Computed values

Formula & Space group & Case & Method & Remark & d(Ta–Ta) (most elongated Ta–Ta bond, tensile strain ε = 45%) [Å] & d(Ta–Ta) (most elongated Ta–Ta bond, tensile strain ε = 48%) [Å] & d(Ta–Ta) (most elongated Ta–Ta bond, tensile strain ε = 51%) [Å] & d(Ta–Ta) (most elongated Ta–Ta bond, tensile strain ε = 54%) [Å] \\
\hline
cubic Ta (tantalum metal) & Im-3m, no. 229 & uniaxial strain ε$_{zz}$, z ⊥ (111), ε$_{xx}$ = ε$_{yy}$ = ε$_{xy}$ = 0 & r²SCAN & past the first instability in r2SCAN & 4.148 & 4.233 & 4.319 & 4.405 \\